Calculated properties

| Compound | Space group | Case | Method | Result |
|---|---|---|---|---|
| Ag3Li4Rh | R-3m | - | r2SCAN | average volume per atom 14.2 A^3/atom |
| F6Ge2Ni | C2/m | - | rev-vdW-DF2 | net magnetization 0.22 μB/atom |
| HfS8Se2Sn4 | C2/m | under biaxial strain of -1.5% in the (001) plane | r²SCAN+D3(BJ) | E(ε) − E(0) 3.110 meV per atom; average in-plane normal stress (+ tensile, − compressive) -1.388 GPa |
| RbSr2BiO5 | Immm | - | PBEsol | average electron effective mass 0.54 m_e |